PBEsol predicts that PdNiGe2 (010) (space group Pmc21) (6.0 Å film) has an electron work function of 4.31 eV.
SevenNet-0 (machine-learned potential) predicts that ScV4N5 (space group P4/mmm) has an enthalpy of formation of -0.60 eV atom⁻¹.
RPBE predicts that CoCu5 (001) (space group P2/m) (18.5 Å film) has an electron work function of 4.68 eV.
AM05 predicts that InAl2N2P (11-20) (space group P3m1) (3.5 Å film) has an ionization potential (IP) of 5.60 eV.
PBE+D4 predicts that Ga2NP (11-20) (space group R3m) (3.5 Å film) has a CBM depth below vacuum of 3.29 eV.
HSE06 gives anatase-type SnO2 (space group I41/amd) a theoretical band-gap energy of 2.87 eV. When SnO2 (P42/mnm) is measured, the band gap is 3.5 eV (approximate).
PBEsol predicts that Rb2Pd3Se4 (010) (space group Fddd) (5.5 Å film) has an average nearest-neighbor distance of 2.614 angstrom, a slab thickness d between the centres of the outermost atoms of 3.762 angstrom and a closest atom–atom distance of 2.359 angstrom.
HSE03 predicts that Li2NbBiO6 (11-20) (space group R-3) (5.2 Å film) has a theoretical band-gap energy of 2.41 eV.
HSE06 predicts that SnSi2O6 (space group C2) has a theoretical band-gap energy of 5.09 eV.
PBE gives a neutral hafnium vacancy (3-fold site) in Hf2Zr2N3 (space group R3m) (under -0.8% of biaxial strain in the (0001) plane (on the ordered crystal's own axes), 28-atom cell, from the pure elements) an E_form of 2.65 eV.
SCAN predicts that Al6As2PSb3 (space group Cm) has a volume of 25.5 Å³ per atom.
PET-OMat-S (machine-learned potential) predicts that NbWSi4 (100) (space group Cmmm) (9.1 Å film) has a specific surface energy of 1.92 J/m2.
PET-OMat-S (machine-learned potential) predicts that Pt2Li3AgH4 (space group C2) (remark: doubtful) has a bulk modulus of 54 GPa.
HSE06+D3(BJ) gives a 2D slab of ordered Al0.75Ga0.25Te0.5Se0.25S0.25 (remark: doubtful: it includes the strain energy of another functional's geometry) a ΔE_mix vs. isostructural 2D Ga4Te2SeS and 2D Al4Te2SeS of -12.11 meV/atom.
PBE predicts that L12 FePd3 (111) (8.8 Å film) (remark: doubtful: it includes the strain energy of another functional's geometry) has a specific surface energy of 1.38 J/m2.
rev-vdW-DF2 gives the (11-20) surface of In2AlP2As (space group P3m1) (10.4 Å film) a CBM depth below vacuum of 4.33 eV.
PET-OMat-S (machine-learned potential) predicts that Ga substituting for Si in Zn3Si2GeN6 (space group P31m) (1 in 6) has a ΔE_sub of 1.29 eV.
PBE gives BeZnSe2 (11-20) (space group P3m1) (7.7 Å film) an average nearest-neighbor distance of 2.256 angstrom, a slab thickness d between the centres of the outermost atoms of 6.414 angstrom and a closest atom–atom distance of 2.164 angstrom.
r2SCAN gives substitutional phosphorus on the sulfur site in ordered Hg0.5Cd0.5S0.5Te0.5 (space group P-4m2) (1 in 8) a ΔE_sub of 1.54 eV.
PBE+D3(BJ) gives Al2PCl2Br (space group P2/m) a unit cell dimension a of 6.672 angstrom, a cell length b of 3.745 angstrom and a lattice constant c of 12.86 angstrom.
SevenNet-0 (machine-learned potential) gives silver gallium oxide (space group P3m1) an enthalpy of formation of -0.97 eV atom⁻¹.
PW91 gives W2Co2BP (space group Pmn21) a mean density of states in a window of roughly ±0.4 eV centred on E_F of 0.616 states/eV per atom.
PBE+D3(BJ) predicts that Ga2Te2ClI (space group P2/m) has a hole effective mass (harmonic mean over directions) of 0.690 m_0.
LDA gives the neutral silicon self-interstitial in ordered Sn0.2Si0.8C (space group Cm) (30-atom cell, from the pure elements) (remark: doubtful) an E_form of 8.38 eV.
r2SCAN gives a neutral arsenic vacancy in ordered InP0.5As0.5 (space group P-4m2) (32-atom cell) an avg. 1NN radial relaxation around the defect (+ outward, − inward) of -0.305 angstrom and a largest atomic shift in the host crystal of 0.419 angstrom.
PBEsol gives ordered In0.5Al0.5YN2 (11-20) (space group P3m1) (3.6 Å film) a specific surface energy of 1.10 J/m2.
PBEsol gives a (110) film of Sn (about 12 Å thick, with Si for the outermost Sn) an average nearest-neighbor distance of 2.816 angstrom, a height difference Δz between the highest and lowest atoms of 9.716 angstrom and a separation between a replacement atom and the closest atom in the rest of the thin film of 2.710 angstrom.
PBE predicts that a neutral Ba interstitial in BaPd2As2 (space group P2/m) (30-atom cell, from the pure elements) (remark: doubtful: it includes the strain energy of another functional's geometry) has an E_form of 3.00 eV.
PBEsol+D3(BJ) predicts that AlGaO3 (11-20) (space group R3c) (4.9 Å film) has an ionization potential (IP) of 6.81 eV.
PBEsol predicts that the (010) surface of SbPO4 (space group P21/m) (14.6 Å film) has a CBM depth below vacuum of 3.15 eV.
PBE gives ZnSiS3 (space group Cc) (remark: doubtful) a hole effective mass (harmonic mean over directions) of 1.410 m_0.
optB86b-vdW predicts that the neutral lithium interstitial in carbon (space group R-3m) (36-atom cell) has a theoretical HOMO-LUMO energy gap ΔE_HL of 0.000 eV.